## TaMn (space group Pm-3m, No. 221)
PBEsol+DMFT at 600 K with a fixed double counting results
spectral weight on magnetic ions normalised to the total at the poorer edge of the DMFT energy gap, assigned 0 if there is no gap or a broad band sets it: 0.00 %

## NaCuS2 (space group P21/c, No. 14)
r2SCAN+rVV10 results
ρ_calc: 3.20 g/cc
formation energy with respect to competing phases: 101 meV atom⁻¹
energy of cohesion: 3.42 eV per atom

## CaFe4B4 (space group P42/n)
DFT (r2SCAN) results
G-modulus: 126 GPa
Young's modulus E: 298 GPa

## HfSi2O6 (space group C2/c)
DFT (r2SCAN) results
K0: 106 GPa

## ZrTi3 (space group P63/mmc, No. 194), (30-31) surface plane
DFT (r2SCAN) results
surface formation energy: 1.99 J/m^2

## SrZn2O3 (space group Cmc21, No. 36)
hybrid DFT (HSE06) results
calculated energy band gap: 3.30 eV

## La5Ti2O12 (space group C2/m)
DFT (r2SCAN) results
mean atomic volume: 15.2 Å^3/atom

## ScVO3 (space group Ibca, No. 73)
hybrid DFT (HSE06) results
remark: the magnetic order is undecided
magnetization M: 0.40 μB/atom